compound	case	theory	remark	adsorption energy for molecular (undissociated) adsorption, negative if favorable [eV]
a-SiO2 slab with 4.1 surface OH per nm²	HfCl4 adsorbed on a full inhibitor layer of butanoic acid (bound by nPrCOOH + OH* → C4H7O2* + H2O; 3.4 per nm²), cell footprint 1.45 nm²	HSE06-D3(BJ)//r2SCAN+rVV10	not checked against measurements; one patch of a glass that a learned potential made; the slab has a lower form	-1.65
bare Ru(0001)	bis(ethylcyclopentadienyl)ruthenium adsorbed on a full inhibitor layer of benzaldehyde (bound by benzaldehyde → C7H5O* + ½ H2; 2.5 per nm²), 1.57 nm² cell	r2SCAN+rVV10	not checked against measurements	-1.03
clean W(110) surface	H2O adsorbed on a full inhibitor layer of aniline (bound by aniline → C6H6N* + ½ H2; 2.0 per nm²), cell footprint 1.48 nm²	rev-vdW-DF2//r2SCAN+rVV10	r2SCAN+rVV10 missed its lab check on layers' densities and losses; includes a rearrangement of the surface	-0.70
NH2/NH-terminated amorphous Si3N4 (4.3 NH2/nm², 4.3 NH/nm²)	GeH4 adsorbed, cell footprint 1.16 nm²	ωB97M-V//r2SCAN+rVV10	not checked against measurements; one patch of a glass that a learned potential made; the slab has a lower form	-0.39
TiN(111) with a full monolayer of O at the next-layer N lattice sites and 1/3 ML H bonded to O	butanethiol adsorbed, cell footprint 0.93 nm²	RPBE//r2SCAN+rVV10	not checked against measurements	0.12